DFT results

Calculations on trigonal Ag$_{3}$Sn$_{6}$As [P3] with r2SCAN meta-GGA yield a calculated E$_{gap}$ of 0.00 eV. Calculations on monoclinic Y$_{8}$MnFe$_{3}$Sc$_{3}$AlO$_{24}$ [Cc] with HSE06 hybrid DFT yield a calculated E$_{g}$^dir of 2.71 eV and a calculated energy gap including spin-orbit interaction of 2.69 eV. Calculations on MgZrSe3 [Fddd] with r2SCAN+rVV10 yield a ρ$_{calc}$ of 4.91 g/cm³, an energy above the convex hull of competing phases of 76 meV per atom and a crystal binding energy relative to isolated atoms of 4.64 eV per atom. With spin-polarised G₀W₀@HSE06 (with r2SCAN+U's spin-orbit coupling added), we obtain for calcite-type VBO3 [R-3c] (start: HSE06) a SOC-corrected G₀W₀ bandgap (HSE06 starting point) of 3.59 eV, an exchange splitting of the conduction band minimum from G0W0 on top of HSE06 including spin-orbit coupling of 1.24 eV and an offset of the lowest unoccupied d level above the conduction band edge from HSE06-based G₀W₀ including spin-orbit coupling of 0.00 eV.